A F_O center in cubic Y₂O₃ (space group Ia3̄) (most stable geometry for each charge state) was studied in DD-r²SCAN (remark: not checked against measurements), where its defect relaxation volume in charge state +1 at E_F = E_VBM equals 0.8 Å³, its V_rel (q = +1, E_F = CBM) equals 5.5 Å³, its lowest (most negative or least positive) strain derivative of the formation energy among defect orientations, (001) biaxial tension, charge state +1, Fermi level at the valence band maximum equals -12 meV/%, its (dE_f/dε_∥)_max over orientations, (001) biaxial strain, tension positive, q = +1, E_F = E_VBM equals -1 meV/%, its rate of change of the formation energy with uniaxial-stress tensile strain along [110], q = +1, Fermi energy at the valence band edge, lowest value over orientations equals -6 meV/% and its max ∂E_form/∂ε for [110] uniaxial stress, tension positive, maximum taken over orientations, charge state q = +1, ε_F = VBM equals 7 meV/%.